At the LAK on r2SCAN geometries level, an O atom (bonded to 2 In, 1 Ga and 1 Zn; 3.33 Å from the defect) at interstitial H (charge -1; as a hydroxyl; nearest metals Zn at 2.3 Å, Ga at 2.4 Å, Zn at 2.6 Å, Ga at 2.7 Å and Zn at 2.7 Å) in amorphous-phase InGaZnO4 (remark: such values missed their lab check; a learned potential made the glass; the structure isn't a minimum in HSE06; it may ionize in a larger cell; metals trap two of the electrons, and in HSE06 such forms are almost never as stable as charge +1; includes a lasting rearrangement of the glass; the sign means little, as η is near 1) shows a ¹⁷O quadrupolar coupling constant C_Q of -2.40 MHz.